{"formula": "monolayer MoTe2 with an adsorbed Sb_6 cluster", "case": "most stable flat-lying geometry", "xc": "r2SCAN+rVV10", "remark": "the flat form isn't level", "shortest Sb-Sb distance within the cluster [Å]": 2.66, "shortest distance to a surface Te atom [Å]": 3.33, "net Bader charge on the cluster [e]": 0.02, "net Hirshfeld spin moment on the cluster [μB]": 0.0, "adhesion energy against the free cluster frozen in this shape (positive if bound) [eV]": 1.23}